Simulation summary

compound	system	method	remark	lowest principal static permittivity	middle principal static permittivity	highest principal static permittivity
(La, P) co-doped anatase TiO$_{2}$ (1 La_Ti + 1 P_Ti in 16 f.u.)	lowest-energy configuration found, relaxed to zero stress, space group P1, parent anatase axes with a ≤ b, single domain at 0 K and constant strain	r2SCAN+rVV10 with PBEsol's Born charges and ε∞	this method missed its lab check; the cell is polar, so this may be a frozen ferroelectric's response	25.3	40.3	51.4
perovskite (CaTiO$_{3}$)_8 containing 1 substitutional C at Ti positions	stress-free, space group P1, pseudocubic axes a ≤ b ≤ c, single domain at 0 K and fixed strain	r2SCAN+rVV10 with PBEsol's Born charges and ε∞	this method missed its lab check; the cell is polar, so this may be a frozen ferroelectric's response; r2SCAN+rVV10 overestimates undoped CaTiO3's permittivity	72.5	86.6	94.7
defective SrZrO$_{3}$ in the perovskite structure with 1 O vacancy and 1 Zr-site Ca per 8 f.u.	most favorable arrangement found, cell and ions relaxed, space group P1, pseudo-cubic axes with a ≤ b ≤ c, monodomain fixed-strain response at 0 K	PBEsol	the same calculation in r2SCAN+rVV10 missed its lab check; a very soft mode makes the permittivity uncertain along one axis; the cell is polar, so this may be a frozen ferroelectric's response	31.3	36.5	50.9
perovskite SrHfO$_{3}$ supercell of 8 formula units with 1 Sr replaced by La and another 1 by Na	0 K clamped monodomain response, lowest-energy atomic arrangement found, zero-stress geometry in Pm, axes a$_{pc}$ ≤ b$_{pc}$ ≤ c$_{pc}$	PBEsol	the same calculation in r2SCAN+rVV10 missed its lab check	27.3	29.8	32.8
rock-salt MgO with 4 Y for Mg and 2 Mg vacancies in 16 formula units	lowest arrangement found, stress-free, space group C2, pseudocubic axes a ≤ b ≤ c, single domain at 0 K and fixed strain	PBEsol	the same calculation in r2SCAN+rVV10 missed its lab check; r2SCAN+rVV10 misses the rise in permittivity seen in real (Be,Mg)O films	11.5	27.7	30.3
periodic (110) heterostructure of alternating BaTiO$_{3}$ and BaSnO$_{3}$ perovskite layers	3 and 1 cation planes in turn, stress-free, space group Pmm2, pseudocubic axes a ≤ b, single domain at 0 K and fixed strain	r2SCAN+rVV10 with PBEsol's Born charges and ε∞	this method missed its lab check; the cell is polar, so this may be a frozen ferroelectric's response	21.2	66.0	185
perovskite SrHfO3 with 1 C for Hf in 8 formula units	stress-free, space group P1, pseudocubic axes a ≤ b ≤ c, single domain at 0 K and fixed strain	LDA	the same calculation in r2SCAN+rVV10 missed its lab check	21.6	21.8	26.7
perovskite CaTiO3 with 1 In for Ti and 1 F for O in 8 formula units	lowest arrangement found, stress-free, space group P1, pseudocubic axes a ≤ b ≤ c, single domain at 0 K and fixed strain	LDA	the same calculation in r2SCAN+rVV10 missed its lab check; functionals disagree on how polar it is; the cell is polar, so this may be a frozen ferroelectric's response; r2SCAN+rVV10 overestimates undoped CaTiO3's permittivity	91.8	104	218